Computed values

formula & system & functional & remark & d_avg(In–host) for the In adatom's bonds [Å] & ⟨r⟩ of the In–host bonds with In embedded in the topmost layer [Å] \\
\hline
GaN(112̄0) surface without adsorbates & reaction In (adatom) + Ga (top layer) → In (top layer) + Ga (adatom) (incorporation of an adatom), cell cross-section 1.14 nm² parallel to the surface & r2SCAN+rVV10 & includes a rearrangement of the surface & 2.87 & 2.31 \\